First-principles data

formula; symmetry; system; functional; remark; result
IGZO; P2/m; Sn-vacancy pair (Sn_In–Va_In), Ga and Zn ordered in rows, charge -1, spin 1/2, on the In site with 6 O at a mean 2.19 Å and the In site with 6 O at a mean 2.19 Å, about C1 symmetry, nucleus: Zn with 5 O at 1.97 to 2.20 Å, 2.02 Å from the atom with the most spin; PBEsol on HSE06 geometries; the isotropic part lacks core polarization; "isotropic hyperfine coupling constant of ⁶⁷Zn -23.1 MHz; axial hyperfine parameter b(⁶⁷Zn) (where A∥ = a + 2b) 5.81 MHz"
bond-switch-generated a-SiO₂ of normal density; -; one Kr atom, most stable location in one simulation box, center-to-nearest-atom distance in undisturbed glass: 2.85 Å, shortest contact: Kr···O 3.00 Å; r²SCAN+rVV10; "not checked against measurements; the glass is a bond-switching model"; "E(host + dissolved gas) − E(host) − E(free gas) -0.13 eV; zero-point energy (ZPE) contribution to the energy of solution 0.01 eV"